Computed values

compound  space group  method  remark  top optical phonon [cm-1]
ordered Mg₀.₅Zn₀.₅Sc  Fm-3m, No. 225  PET-OMAD-S (machine-learned potential)  without LO-TO splitting  277
AgInLa₄  P4/mmm, No. 123  PBEsol  without LO-TO splitting  115
O₆PbRu₂  P-31m, No. 162  MACE-MPA-0 (machine-learned potential)  without LO-TO splitting  526
Co₄Ni₃Ru  Pmm2, No. 25  r²SCAN  doubtful; without LO-TO splitting  269
AlMo₄Nb₂Ti  R-3m, No. 166  PET-OMat-S (machine-learned potential)  without LO-TO splitting  303
Al₂FeMn  Fm-3m, No. 225  optPBE-vdW  without LO-TO splitting  331
Ni₃Sr₂  Immm, No. 71  BLYP  without LO-TO splitting  245
Ir₂MgTi₂  P4/mbm, No. 127  MACE-MPA-0 (machine-learned potential)  without LO-TO splitting  275
CaLa2As2  P4/mbm  PBEsol  without LO-TO splitting  190
Mo₂V₃  R-3m, No. 166  PBEsol  without LO-TO splitting  277
AsScTeY  R3m, No. 160  PBEsol  without LO-TO splitting  247
CGe₃Si₆  R3m, No. 160  SevenNet-l3i5 (machine-learned potential)  without LO-TO splitting  685
Ni₂Si₃Ti  I4/mmm, No. 139  PET-OMat-S (machine-learned potential)  without LO-TO splitting  481
Al5P4Sb  I-4  SevenNet-0 (machine-learned potential)  without LO-TO splitting  404
GaIrLaY  Amm2, No. 38  PBEsol  without LO-TO splitting  197
K2Li2SnTe4  Fmm2  PBEsol  without LO-TO splitting  379
La₄SrTe₅  I4/mmm, No. 139  PBEsol  without LO-TO splitting  154
InGa4Bi  P6/mmm  PBEsol  without LO-TO splitting  133
InSSbSe₂  P3m1, No. 156  rVV10  without LO-TO splitting  207
PtSrZn  P-62m, No. 189  LDA  without LO-TO splitting  191
Cl₅Cs₂FIr  I4mm, No. 107  PBEsol  without LO-TO splitting  514
Ti5Co6Ni  Immm  PET-OMat-S (machine-learned potential)  without LO-TO splitting  313
In₂Te₃Zr  C2/m, No. 12  PET-OMat-S (machine-learned potential)  without LO-TO splitting  173
CFe₂Ge₂LaY  Cm, No. 8  r²SCAN  without LO-TO splitting  846